{"compound": "GaAlIn₁₀P₁₂", "space_group": "Cm, #8", "method": "HSE06 hybrid DFT", "energy of mixing from In5AlP6 and In5GaP6 in the Pm structure [meV/atom]": 0.148}